First-principles data

| compound | symmetry | functional | HSE06 SHC [ħ/e S/cm] | HSE06 spin Hall conductivity with spin polarization parallel to the spin current [ħ/e S/cm] |
|---|---|---|---|---|
| TaW | Cmmm | HSE06, intrinsic part, bands filled at 300 K | -461 | 229 |
| Li₃ScMo₂Ir₆ | P3̄m1, #164 | HSE06, intrinsic part, bands filled at 300 K | 304 | 118 |
| NiAs-type PtBi | - | HSE06, intrinsic part, bands filled at 300 K | 380 | 281 |
| HfGeTe | P4/nmm | HSE06, intrinsic part, bands filled at 300 K | -298 | 58 |
| Ba₄Pt₉Au₃ | R3̄m, #166 | HSE06, intrinsic part, bands filled at 300 K | 624 | 890 |
| Bi₄PtTe₃ | R3m, #160 | HSE06, intrinsic part, bands filled at 300 K | 232 | 25 |
| BiSbPo | P3m1, #156 | HSE06, intrinsic part, bands filled at 300 K | 393 | 224 |
| mitrofanovite Pt₃Te₄ | - | HSE06, intrinsic part, bands filled at 300 K | 117 | 109 |